{"compound": "ScRuGe", "space_group": "P-62m", "system": "(0001) surface", "method": "DFT-r2SCAN", "surface energy σ [J m⁻²]": 2.0}
{"compound": "InSbSe2", "space_group": "R-3m", "system": "(10-14) surface", "method": "r2SCAN+rVV10", "surface energy σ [J m⁻²]": 0.3}
{"compound": "Y2ZrN3", "space_group": "No. 12", "system": "(131)-oriented surface", "method": "DFT-r2SCAN", "surface energy σ [J m⁻²]": 1.3}
{"compound": "CdGa4As4S", "space_group": "No. 160", "system": "(11-23)-oriented surface", "method": "r2SCAN+rVV10", "remark": "may be polar", "surface energy σ [J m⁻²]": 0.9}
{"compound": "ZnAl2Se2S2", "space_group": "No. 5", "system": "(10-1)-oriented surface", "method": "DFT-r2SCAN", "surface energy σ [J m⁻²]": 0.6}
{"compound": "NdScO3", "space_group": "Pnma", "system": "(121) surface", "method": "DFT-r2SCAN", "surface energy σ [J m⁻²]": 1.3}
{"compound": "Ti6IrGa", "space_group": "No. 200", "system": "(110)-oriented surface", "method": "DFT-r2SCAN", "surface energy σ [J m⁻²]": 2.1}
{"compound": "Mg2Au3Ga", "space_group": "No. 164", "system": "(10-10)-oriented surface", "method": "DFT-r2SCAN", "remark": "perhaps lowered by a distortion", "surface energy σ [J m⁻²]": 0.8}
{"compound": "Ba3ZnO4", "space_group": "No. 62", "system": "(111)-oriented surface", "method": "DFT-r2SCAN", "surface energy σ [J m⁻²]": 0.5}
{"compound": "La3Au3Bi4", "space_group": "I-43d", "system": "(321) surface", "method": "DFT-r2SCAN", "remark": "may be polar", "surface energy σ [J m⁻²]": 0.9}
{"compound": "In2SnTe", "space_group": "No. 122", "system": "(111)-oriented surface", "method": "DFT-r2SCAN", "surface energy σ [J m⁻²]": 0.5}
{"compound": "ErCoB", "space_group": "No. 62", "system": "(102)-oriented surface, spin-paired calculation", "method": "DFT-r2SCAN", "surface energy σ [J m⁻²]": 1.6}
{"compound": "Ag2In2GeS6", "space_group": "No. 9", "system": "(001)-oriented surface", "method": "DFT-r2SCAN", "surface energy σ [J m⁻²]": 0.4}
{"compound": "HAsO3", "space_group": "No. 14", "system": "(120)-oriented surface", "method": "r2SCAN+rVV10", "surface energy σ [J m⁻²]": 0.2}
{"compound": "Li2MgH4", "space_group": "No. 55", "system": "(010)-oriented surface", "method": "DFT-r2SCAN", "surface energy σ [J m⁻²]": 0.3}
{"compound": "AgCuZnGeTe4", "space_group": "No. 82", "system": "(112)-oriented surface", "method": "DFT-r2SCAN", "remark": "may be polar", "surface energy σ [J m⁻²]": 0.4}
{"compound": "Th2C", "space_group": "No. 227", "system": "(211)-oriented surface", "method": "DFT-r2SCAN", "surface energy σ [J m⁻²]": 1.1}
{"compound": "FeBi2", "space_group": "No. 140", "system": "(100)-oriented surface", "method": "DFT-r2SCAN", "surface energy σ [J m⁻²]": 0.1}
{"compound": "Ag2BeSiS4", "space_group": "No. 82", "system": "(121)-oriented surface", "method": "DFT-r2SCAN", "surface energy σ [J m⁻²]": 0.5}
{"compound": "GeI3", "space_group": "No. 148", "system": "(22-49)-oriented surface", "method": "r2SCAN+rVV10", "surface energy σ [J m⁻²]": 0.1}
{"compound": "Au5Tl", "space_group": "No. 191", "system": "(30-31)-oriented surface", "method": "DFT-r2SCAN", "surface energy σ [J m⁻²]": 0.7}
{"compound": "BiSc6Te4", "space_group": "No. 63", "system": "(130)-oriented surface", "method": "DFT-r2SCAN", "surface energy σ [J m⁻²]": 0.5}
{"compound": "C15 RbBi2", "system": "(110)-oriented surface", "method": "DFT-r2SCAN", "remark": "perhaps lowered by a distortion", "surface energy σ [J m⁻²]": 0.3}
{"compound": "WFe2", "space_group": "P63/mmc", "system": "(10-12) surface", "method": "DFT-r2SCAN", "surface energy σ [J m⁻²]": 2.9}